crystal, symmetry, theory, result
FrCr5Se8, C2/m, r2SCAN meta-GGA, closest Cr–Se contact distance 2.48 Å; closest Fr–Se contact distance 3.66 Å
Ca2MgSi2O7, P-421m, r2SCAN meta-GGA, mn* parallel to the (001) plane 0.49 m0; c-axis electron effective mass 0.56 m0
Cd3MnS4, P-43m, r2SCAN+rVV10, mean atomic spin moment of manganese including its induced spin density 5 μB
SrPt4As6, C2/c, r2SCAN shifted to the HSE06 gap, "refractive index (589 nm, nearly ⊥ bc plane) 4.67; RI at 589 nm (7° from the c axis) 5.01; refractive index along the b axis at 589 nm 5.04"